When trigonal MgAl₂GeO₆ (P3̄m1) is calculated with HSE06+D3, the calculated lowest direct bandgap is 1.699 eV.

When rhombohedral Hf₃Si₃N₈ (R3) is calculated with DFT (PBEsol), the calculated lowest direct bandgap is 2.773 eV.

We ran mBJ on YbIn2O4 (C2/m) (remark: 4f levels left out) and found that its calculated lowest direct bandgap is 2.063 eV.

We ran rVV10 on C8H6N2S6 (P21/c) (at 1 GPa) and found that its calculated lowest direct bandgap is 0.526 eV.